First-principles data

## monoclinic Sr$_{2}$PbB$_{3}$P$_{3}$O$_{15}$ (C2)
r2SCAN results
shortest distance from B to its first shell of neighbours: 1.435 Å
longest distance from B to its first shell of neighbours: 1.519 Å